Al1 N1, lithium at the aluminum position paired with beryllium at the aluminum position, charge -1, spin 1, about C1 symmetry, nucleus: N with 1 Be at 1.78 Å, 2 Al at 1.89 to 1.91 Å and 1 Li at 2.18 Å, with the most spin | r2SCAN on HSE06 geometries (remark: in a test radical the isotropic part was over 25% off the all-electron value) | ¹⁴N isotropic hyperfine coupling constant 21.5 MHz | ¹⁴N anisotropic hyperfine constant b (A∥ = a + 2b) 17.4 MHz
Ga1 N1, gold at the gallium position, charge 0, spin 1, about Cs symmetry, nucleus: N with 3 Ga at 1.88 to 1.93 Å and 1 Au at 2.12 Å, 2.12 Å from the atom with the most spin, mean of 2 alike | DFT-HSE06 (remark: the ground state is unsure) | ¹⁴N isotropic hyperfine coupling constant 3.94 MHz | ¹⁴N anisotropic hyperfine constant b (A∥ = a + 2b) 3.26 MHz | e²Qq/h (¹⁴N) 0.91 MHz | η 0.56 | site spin magnetisation (Voronoi-cell integration) 0.163 electrons | s-projected spin magnetization within the atom's PAW sphere 0.005 electrons
h-BN, antisite nitrogen on the boron sublattice paired with magnesium at the boron position, at the measured lattice, charge 0, spin 1/2, about C1 symmetry, nucleus: N with 1 N at 1.39 Å and 2 B at 1.45 to 1.47 Å, 1.39 Å from the atom with the most spin | DD-PBE0 on HSE06 geometries | ¹⁴N isotropic hyperfine coupling constant 2.42 MHz | ¹⁴N anisotropic hyperfine constant b (A∥ = a + 2b) 4.08 MHz | e²Qq/h (¹⁴N) 5.04 MHz | site spin magnetisation (Voronoi-cell integration) 0.064 electrons